Within HSE06+D3, tetragonal BiZnO₂Cl (P4mm) is found to have a computed band-gap energy of 3.4 eV.
monoclinic Li₅Ni₂Fe₂O₁₀ (C2) was studied in r2SCAN+U, where its net magnetization equals 0.4 μB/atom.
rhombohedral CaNiCo₃O₈ (R3̄m) (double counting: following, kelvin: 600) was studied in PBEsol+DMFT at 600 K, where its relative spectral weight of the magnetic ions at the poorer edge of that gap equals 0.0 %.
orthorhombic KMn₄AsS₃ (Cmcm) was studied in r2SCAN, where its net magnetization equals 0.0 μB/atom.
RbCrCl3 (Cmcm) was studied in r2SCANh, where its computed minimum direct energy gap equals 2.25 eV and its density equals 3.03 g/cm³.
triclinic AlBSO₆ (P1) was studied in HSE06, where its net magnetization equals 0.0 μB/atom.
monoclinic Sr₄As₄O₅Se₅ (C2) was studied in HSE06, where its computed minimum direct energy gap equals 2.77 eV.
Within r2SCAN, orthorhombic CaIrIn₄ (Pmma) is found to have a volume of 23 Å^3/atom.
tetragonal calcium sulfate (CaSO₄) (I4₁/a) was studied in r2SCAN, where its optical dielectric constant calculated with r2SCAN equals 2.81. Experimentally, CaSO4 (anhydrite, Cmcm) has an electronic permittivity of 2.5 (polycrystal, at optical frequencies).
rhombohedral ErIr₂Si (R3̄m) was studied in PBE, where its density equals 14.37 g/cm³ and its DOS(EF) equals 0.48 per eV per atom.
Mn2O(SeO3)2 (C2) was studied in r2SCAN+U+rVV10, where its ΔEf equals -1.3 eV per atom.
Within r2SCAN, CrSi2P2Cl2 (Cm) is found to have a net magnetization of 0.0 μB/atom.
Within r2SCAN+U, orthorhombic CdNiTcO₄ (Imma) is found to have a density of 6.50 g/cm³ and a formation energy ΔEcp relative to the most competing phases of 12 meV/atom.
MgMnS2 (Pbcn) was studied in HSE06, where its computed band-gap energy equals 3.1 eV.
orthorhombic LuSc₂Co (Cmcm) was studied in PBEsol, where its density equals 6.59 g/cm³ and its DOS(EF) equals 1.34 per eV per atom.
tetragonal Ba₂TaAg₃P₄ (P4₂/nnm) was studied in r2SCAN, where its density equals 6.42 g/cm³, its formation energy ΔEcp relative to the most competing phases equals 15 meV/atom, its cohesive energy per atom equals 4.17 eV per atom and its DOS(EF) equals 0.01 per eV per atom.